We ran r2SCAN+rVV10 on a freestanding (201)-oriented antipolar Pbca ZrO₂ thin film with a thickness of 5 cation layers (indexed on a 10.1 × 5.3 × 5.1 Å cell, bare) (remark: not checked against measurements; it may have no barrier to the lower form; only metastable) and found that its mean bond length in cation layer 1 (counted from the face with the higher vacuum level) is 2.087 Å, its mean bond length in cation layer 2 (counted from the face with the higher vacuum level) is 2.143 Å, its mean bond length in cation layer 3 (counted from the face with the higher vacuum level) is 2.167 Å, its mean bond length in cation layer 4 (counted from the face with the higher vacuum level) is 2.152 Å and its mean bond length in cation layer 5 (counted from the face with the higher vacuum level) is 2.068 Å.
We ran a collision-limit estimate on CCSD(T)//PBE0-D3(BJ) on the gas-phase reaction Cu(nacnac)(PH3) → Cu(nacnac) + PH3 (nacnac: N,N'-dimethyl-2,4-pentanediiminato) (remark: not checked against measurements) and found that its log10 of an upper bound on the high-pressure rate constant in s⁻¹ (200 °C) is 5.7, its log10 of an upper bound on the high-pressure rate constant in s⁻¹ (300 °C) is 7.7 and its log10 of an upper bound on the high-pressure rate constant in s⁻¹ (400 °C) is 9.0.
We ran r2SCAN-D4//ωB97X-D3(BJ) on the gas-phase ion-pair formation e⁻ + SnH2(py) → SnH(py)⁺ + H⁻ + e⁻ (py: pyridine) (remark: not checked against measurements) and found that its thermochemical threshold energy at 0 K is 7.75 eV.
When the gas-phase dissociative ionization e⁻ + tBuOH → OtBu + H⁺ + 2 e⁻ (parent molecule: tert-butanol) is calculated with r2SCAN-D4//ωB97X-D3(BJ), the thermochemical threshold energy at 0 K is 17.85 eV.
When hydroxylated wurtzite ZnO(0001) (5.6 bridging OH per nm²) with adsorbed ZnCl₂ (coverage 0.92 per nm², intact) is calculated with rev-vdW-DF2//r2SCAN+rVV10 (remark: not checked against measurements; the slab has an unscreened polarization field; a bond of the surface opens), the adsorption energy (negative if bound) is -2.40 eV.
We ran DLPNO-CCSD(T)/CBS//B3LYP-D4 plus ωB97M-V/SMD solvation on the oxidation of the Si–Si bond in the silicon cluster model SiF₃-SiH₃ by HO₂⁻ in aqueous solution (3 further explicit waters, etchant at 1 mol/L, multistep oxidation) (remark: this method missed its lab check; in ωB97M-V/SMD it lies below a neighboring minimum, so is no barrier from that side) and found that its Gibbs energy of the second transition state relative to the separated reactants (2 H transfers, 25 °C) is 19.1 kJ/mol and its Gibbs energy of the fourth transition state relative to the separated reactants (Si-O breaks, 25 °C) is -28.1 kJ/mol.
When the reaction O-H* + MoO2Cl2 → O-MoO2Cl* + HCl at a full inhibitor layer of dichlorodimethylsilane (bound by SiMe2Cl2 + H* → SiC2H6Cl* + HCl; 2.8 per nm²) on amorphous SiO₂ with 4.1 OH/nm² (1.45 nm² cell, gas at 10 Pa) is calculated with transition-state theory on rev-vdW-DF2//r2SCAN+rVV10 (remark: not checked against measurements; one patch of a glass that a learned potential made; the slab has a lower form; with estimated vibrations), the log10 of the net rate per site in s⁻¹, ignoring competing reactions (250 °C) is -6.0, the log10 of the net rate per site in s⁻¹, ignoring competing reactions (400 °C) is -4.9 and the log10 of the net rate per site in s⁻¹, ignoring competing reactions (550 °C) is -4.1.
When the reaction Ni(acac)2* + H* → Ni(acac)* + Hacac* on Ni/Si-terminated NiSi(111) (Hacac: acetylacetone (enol), acac: acetylacetonate) is calculated with rev-vdW-DF2 (remark: this method missed its lab check; an adsorbed state has a lower form, perhaps behind a barrier; only an estimate, as no saddle converged), the activation barrier from the separately adsorbed reactants is 0.71 eV.
We ran PBE0-D3(BJ) on the gas-phase reaction Ti(NEt2)(OMe)3 → Ti(NHEt)(OMe)3 + C2H4 (remark: not checked against measurements) and found that its activation enthalpy at 298 K (one step) is 269.8 kJ/mol and its activation entropy at 298 K and 1 bar (one step) is -5 J/(mol K).
When the reaction CHCHCHCHCHCHO* + O* → CHCHCHCHCHCO* + OH* on Rh(111) is calculated with r2SCAN+rVV10//rev-vdW-DF2 (remark: not checked against measurements; the slab's lower magnetic state isn't used), the reaction energy (each species adsorbed separately) is -0.08 eV.
We ran LAK on Pt2CdZn [P4/mmm] (r2SCAN structure) and found that its mean Fermi velocity is 12.4 ×10⁵ m/s.
We ran PBEsol ΔSCF on r2SCAN+rVV10 geometries on a Ru atom (bonded to 7 C, and to 3 W of the surface) of intact adsorbed (2,4-dimethylpentadienyl)(ethylcyclopentadienyl)ruthenium on clean (110) surface of tungsten (coverage 0.88 per nm²) (remark: its lab check passed, but had no case like this; partly dissociated, with a bond stretched by over 18%; its calibration, in a metal, may not carry over; less sure for a transition metal in a compound) and found that its core-level Ru 3d5/2 binding energy (from the Fermi level, calibrated to one measured line) is 280.00 eV.
When one Mg atom on unsupported monolayer h-BN with a hole formed by removing one N and its three neighbours, its 6 rim atoms replaced with O is calculated with rev-vdW-DF2 on r2SCAN+rVV10 geometries (remark: not checked against measurements; the saddle is unconfirmed), the barrier to pass through the sheet from where it lands is 0.92 eV.
We ran ωB97M-V//ωB97X-D3(BJ) on an intermediate in the gas-phase ligand metathesis RuCl₄ + BH₃ → RuHCl₃ + BH₂Cl (singlet, with both the old and the new bonds) (remark: not checked against measurements; a ground state's spin is unsure) and found that its enthalpy at 298 K relative to the separated reactants is -96.7 kJ/mol.
We ran PBEsol + Boltzmann transport with a constant mean free path on tetragonal LaNi₉Si₂ [I4₁/amd, tetragonal] (r2SCAN structure) (remark: the same calculation in r2SCAN missed its lab check; so anisotropic that a polycrystal's value can lie far from the mean) and found that its ordinary weak-field Hall coefficient at 295 K (negative if electron-like) (field along a) is 0.874 ×10⁻¹⁰ m³/C, its ordinary weak-field Hall coefficient at 295 K (negative if electron-like) (field along c) is -2.76 ×10⁻¹⁰ m³/C and its ordinary weak-field Hall coefficient at 295 K (negative if electron-like) (averaged over directions) is -0.337 ×10⁻¹⁰ m³/C.
When an O atom (bonded to 1 In and 2 Zn; 2.63 Å from the defect) at an O vacancy (charge +2; the missing O was bonded to 1 In and 3 Zn; nearest metals In at 2.0 Å, Zn at 2.4 Å, Zn at 2.4 Å, Zn at 2.5 Å and Zn at 3.1 Å) in amorphous In-Ga-Zn-O (In:Ga:Zn = 1:1:4) is calculated with LAK on r2SCAN geometries (remark: such values missed their lab check; a learned potential made the glass), the quadrupole coupling C_Q of ¹⁷O is 4.59 MHz.